Ti on Ga's site in zinc-blende GaP (F-43m) (charge +1) was studied in GGA-PBEsol (remark: from a small supercell, whose images affect the defect strongly), where its distance from Ti to P (the 4 nearest P) equals 2.38 Å and its stretching force constant between Ti and P (the 4 nearest P) equals 8.1 eV/Å².